Relaxed structures from a DFT study of the reaction PH3(g) → PH2* + H* (dissociative adsorption; PH2 goes to the Ga atom and H to the As atom) at two bonded surface atoms (bare Ga and bare As) on clean GaAs(110), strained by −3.0% in its plane

They can include metastable forms and reference structures, such as a clean host or a free molecule. Learned potentials proposed many of the starting structures, and made any amorphous part.

A slab (As30Ga30H15P), relaxed in r2SCAN+rVV10 with the first 24 atoms held:
76
Lattice="11.6212 0 0 0 10.9565 0 0 0 25" pbc="T T F"
H 0 0.875 6
H 3.874 0.875 6
H 7.747 0.875 6
H 1.937 3.256 6.033
H 5.811 3.256 6.033
H 9.684 3.256 6.033
H 0 6.354 6
H 3.874 6.354 6
H 7.747 6.354 6
H 1.937 8.734 6.033
H 5.811 8.734 6.033
H 9.684 8.734 6.033
Ga 0 0 7.303
Ga 3.874 0 7.303
Ga 7.747 0 7.303
As 1.937 4.109 7.303
As 5.811 4.109 7.303
As 9.684 4.109 7.303
Ga 0 5.478 7.303
Ga 3.874 5.478 7.303
Ga 7.747 5.478 7.303
As 1.937 9.587 7.303
As 5.811 9.587 7.303
As 9.684 9.587 7.303
As -0.001 1.269 9.337
As 3.874 1.271 9.336
As 7.747 1.268 9.338
Ga 1.936 2.686 9.297
Ga 5.812 2.686 9.299
Ga 9.684 2.685 9.296
As 0.001 6.748 9.339
As 3.874 6.737 9.347
As 7.746 6.746 9.339
Ga 1.942 8.158 9.293
Ga 5.807 8.158 9.294
Ga 9.683 8.158 9.293
Ga 0.002 5.411 11.345
Ga 7.747 5.41 11.345
Ga 3.876 10.886 11.336
Ga 7.746 10.879 11.336
Ga 11.616 10.875 11.331
As 1.936 3.984 11.368
As 5.814 3.985 11.372
As 9.686 3.987 11.367
Ga 3.875 5.405 11.362
As 1.938 9.461 11.362
As 5.809 9.456 11.366
As 9.681 9.452 11.368
As 0.002 1.265 13.349
As 3.879 1.291 13.351
As 7.742 1.28 13.351
As 0.005 6.746 13.381
As 3.871 6.732 13.388
As 7.743 6.748 13.379
Ga 1.932 2.705 13.473
Ga 5.812 2.726 13.493
Ga 9.686 2.695 13.466
Ga 1.95 8.176 13.465
Ga 5.798 8.173 13.474
Ga 9.686 8.171 13.478
Ga 7.736 4.993 15.016
Ga 11.619 4.98 15.01
Ga 3.89 10.508 14.986
Ga 7.774 10.499 14.989
Ga 11.616 10.487 14.994
Ga 3.851 5.161 15.22
As 1.928 3.759 15.676
As 5.795 3.799 15.697
As 9.676 3.777 15.687
As 1.952 9.299 15.674
As 5.829 9.305 15.679
As 9.691 9.272 15.699
P 3.645 6.432 17.348
H 4.373 7.58 17.719
H 2.353 6.784 17.78
H 4.015 5.556 18.391
